{"compound": "LaNi2P2", "space_group": "I4/mmm", "system": "S substituting for P, 25% S", "method": "DFT (LDA)", "density of electronic states g(E) within roughly 0.4 eV on either side of the Fermi level [states/eV per atom]": 0.625}
{"compound": "Ruddlesden-Popper Ba2SnO4", "space_group": "I4/mmm", "system": "(001) face, slab thickness = 19.9 Å", "method": "HSE06@PBE", "ionisation energy [eV]": 5.0}
{"compound": "SrCaOsH6", "space_group": "F-43m", "method": "r2SCAN+SOC", "volume per atom [Å3/atom]": 11}
{"compound": "InGaAl4As6", "space_group": "C222", "method": "rev-vdW-DF2", "volume per atom [Å3/atom]": 24}
{"compound": "TiGeSi2N4O2", "space_group": "P1", "method": "GW (G0W0 from PBE)", "calculated Eg [eV]": 4.8}
{"compound": "Bi2Br3I3", "space_group": "Cm", "method": "MACE-MPA-0+D3(BJ) (machine-learned potential)", "bulk modulus B0 [GPa]": 8}
{"compound": "ZrTe2", "space_group": "P-3m1", "system": "sheet, 4 layers", "method": "PBE+D3(BJ)", "cleavage energy Ecl [J/m²]": 0.6}
{"compound": "Ta2O5", "space_group": "Pbam", "system": "Zr substituting for Ta, 1 in 8", "method": "DFT-PBEsol", "substitutional energy [eV]": 0.9}
{"compound": "Y3AlN4", "space_group": "P-43m", "method": "DFT-r2SCAN", "calculated Eg [eV]": 1.1}
{"compound": "TiPtSe2Te2", "space_group": "Pm", "system": "ultrathin sheet, N = 2 layers", "method": "r2SCAN+D3(BJ)", "cleavage energy Ecl [J/m²]": 0.4}
{"compound": "TiAl4", "space_group": "C2/m", "system": "(110) face, slab thickness = 9.0 Å", "method": "DFT-PBEsol", "density of electronic states g(E) within roughly 0.2 eV on either side of the Fermi level [states/eV per atom]": 0.670}
{"compound": "ScInTa2O8", "space_group": "Cm", "method": "DFT-PBEsol", "remark": "doubtful", "hole conductivity effective mass (directional harmonic mean) [m_e]": 1.923}